First-principles data

1. L12 Cu3Au in Pm-3m, (111) slab, 4.4 Å thick: DFT (r2SCAN) (remark: doubtful) density of states within about 0.2 eV of the Fermi energy 0.304 states/eV per atom
2. orthorhombic W2MoSi6 in Immm, (001) slab, 14.5 Å thick: DFT (LDA) density of states within about 0.2 eV of the Fermi energy 0.435 states/eV per atom
3. Ti2Te2P in R-3m, sheet, 2 layers: r2SCAN+rVV10 density of states within about 0.2 eV of the Fermi energy 0.398 states/eV per atom
4. BeGePAs in R3m, (11-20) surface, 5.7 Å film: DFT-PBE (remark: doubtful) density of states within about 0.2 eV of the Fermi energy 0.259 states/eV per atom
5. orthorhombic PtPdGeSi in Pmn2_1, (100) slab, 3.6 Å thick: DFT (r2SCAN) density of states within about 0.2 eV of the Fermi energy 0.589 states/eV per atom
6. hexagonal BaSi2 in P6/mmm, (11-20) slab, 10.2 Å thick: optB88-vdW density of states within about 0.2 eV of the Fermi energy 0.317 states/eV per atom
7. tetragonal AgInSe2 in P4/nmm, (100) slab, 5.9 Å thick: DFT-PBE density of states within about 0.2 eV of the Fermi energy 0.586 states/eV per atom
8. β-LiPb, (110) slab, 12.6 Å thick: DFT-PBEsol (remark: doubtful) density of states within about 0.2 eV of the Fermi energy 0.291 states/eV per atom
9. MnP, film with its surfaces parallel to the (100) planes, thickness of about 8 Å, with substitution of the outermost P by As: DFT (LDA) density of states within about 0.2 eV of the Fermi energy 0.730 states/eV per atom, degree of spin polarisation around EF -4.18 %, maximum atom-resolved spin moment 2.844 μ_B
10. WC-type NbN, (11-20) slab, 7.4 Å thick: DFT-PBEsol density of states within about 0.2 eV of the Fermi energy 0.547 states/eV per atom
11. MnP-type NiSi in Pnma, (001) surface, 8.3 Å film: DFT-PBEsol density of states within about 0.2 eV of the Fermi energy 0.433 states/eV per atom
12. monoclinic NbSnS4 in P2/m: PBE+D3(BJ) density of states within about 0.2 eV of the Fermi energy 0.443 states/eV per atom